Calculations on a two-dimensional structure of WSSe [Pm] (2L) with optB88-vdW (remark: doubtful) yield an ionization potential of 5.16 eV.
Calculations on a two-dimensional structure of PbSiCTe with HSE06 (remark: doubtful) yield an ionization potential of 4.80 eV.
Calculations on a lutetium fluoride(10-10) slab [P-3m1] (6.7 Å thin film) with PBE yield an ionization potential of 8.86 eV.
With r2SCAN, we obtain for a (111) surface slab of calcium fluoride (t ≈ 9 Å, outermost F atoms replaced with Br) an ionization potential of 7.84 eV.
With LDA, we obtain for an ordered PbS0.5Te0.5(11-20) slab [R-3m] (8.7 Å thin film) an ionization potential of 4.91 eV.
Calculations on an α-germanium telluride(11-20) slab [R3m] (8.5 Å thin film) with PBE yield an ionization potential of 4.70 eV.
Calculations on a two-dimensional structure of SnCrTe3 with SCAN yield an ionization potential of 4.80 eV.
Calculations on a potassium sulphide(111) slab [Fm-3m] (8.6 Å thin film) with PW91 yield an ionization potential of 3.26 eV.
With revPBE, we obtain for the (11-20) surface of Hg2PBr [R3m] (4.3 Å film) an ionization potential of 5.52 eV.
With r2SCAN+rVV10, we obtain for a two-dimensional structure of SnSSe [P3m1] (number of layers: 1) (remark: doubtful) an ionization potential of 6.60 eV.
Calculations on a two-dimensional structure of ordered GaTe0.5Se0.5 with HSEsol (remark: doubtful) yield an ionization potential of 5.69 eV.
Calculations on a copper aluminum ditelluride(110) slab [I-42d] (10.8 Å thin film) with PBE yield an ionization potential of 5.04 eV.